DFT results

V2CSe2 [R-3m, no. 166], on the lattice of Nb2CSe2 | HSE06+D3(BJ) | density of states within about 0.2 eV of the Fermi level 0.304 states/eV per atom
Sc-Co-Ni compound Sc5Co4Ni [P4/mmm, no. 123] | PBEsol | density of states within about 0.2 eV of the Fermi level 0.576 states/eV per atom | spin polarisation near the Fermi level 6.00 % | largest spin moment on one atom 0.168 μB
Zr-Cu-Ga compound ZrCu2Ga [P63/mmc, no. 194] | HSE06 | density of states within about 0.2 eV of the Fermi level 0.320 states/eV per atom
Ti-Pt compound Ti2Pt [I4/mmm, no. 139] | r²SCAN+rVV10 | density of states within about 0.2 eV of the Fermi level 0.536 states/eV per atom | mean Fermi velocity 5.249 10⁵ m/s
LaAuZn2Sn [I4mm], on the lattice of SrAuZn2Sn | vdW-DF3-opt1 | density of states within about 0.2 eV of the Fermi level 0.417 states/eV per atom
V2WSi6 [C222] | PBEsol | density of states within about 0.2 eV of the Fermi level 0.465 states/eV per atom | shear modulus (Hill average) 163.9 GPa | Young's modulus (Hill average) 387.4 GPa | Poisson's ratio (Hill average) 0.182 | longitudinal speed of sound in a polycrystal 8.014 km/s | transverse speed of sound in a polycrystal 4.996 km/s
LuRu2B2 (lutetium ruthenium boride) [I4/mmm, no. 139] | r2SCAN | density of states within about 0.2 eV of the Fermi level 0.348 states/eV per atom | shear modulus (Hill average) 61.72 GPa | Young's modulus (Hill average) 159.4 GPa | elastic constant C11 295.5 GPa | elastic constant C12 94.80 GPa | elastic constant C13 52.84 GPa
WMoCSi [Pmm2, no. 25] | r2SCAN | density of states within about 0.2 eV of the Fermi level 0.447 states/eV per atom | mean Fermi velocity 3.895 10⁵ m/s | Drude plasma energy (mean over directions) 4.184 eV | resistivity times mean free path, ρλ (mean over directions) 13.43 10⁻¹⁶ Ω m²
Ti-Nb compound TiNb3 [Fm-3m, no. 225] | LDA | density of states within about 0.2 eV of the Fermi level 1.757 states/eV per atom | mean Fermi velocity 4.193 10⁵ m/s
CsKPF6 [P3m1] | HSE06 | density of states within about 0.2 eV of the Fermi level 0.336 states/eV per atom
Mo-Pd compound MoPd2 [Immm, no. 71] | WC | density of states within about 0.2 eV of the Fermi level 0.700 states/eV per atom | mean Fermi velocity 4.493 10⁵ m/s
CuCoPd2As2 (copper cobalt palladium arsenide) [P-4m2, no. 115] | r²SCAN+rVV10 | density of states within about 0.2 eV of the Fermi level 0.519 states/eV per atom | spin polarisation near the Fermi level 26.85 % | largest spin moment on one atom 1.061 μB
SnGe5Si2 [Cmm2, no. 35], +4.5% biaxial strain in the (001) plane | LDA | density of states within about 0.2 eV of the Fermi level 0.058 states/eV per atom | energy relative to the unstrained cell 32.96 meV/atom | mean in-plane stress, positive in tension 4.703 GPa
Sn3Se4Te2 [P-3m1], on the lattice of Pt3Se4Te2 | vdW-DF2 | density of states within about 0.2 eV of the Fermi level 0.478 states/eV per atom
MgGdPtGe2 (magnesium gadolinium platinum germanide) [I-4m2, no. 119] | PBEsol | density of states within about 0.2 eV of the Fermi level 0.275 states/eV per atom | spin polarisation near the Fermi level -25.56 % | shear modulus (Hill average) 55.55 GPa | Young's modulus (Hill average) 141.6 GPa | elastic constant C11 159.4 GPa | elastic constant C12 70.96 GPa
Mg-Nb-Ir-Ni compound MgNbIrNi [F-43m, no. 216] | LDA | density of states within about 0.2 eV of the Fermi level 0.803 states/eV per atom | mean Fermi velocity 3.334 10⁵ m/s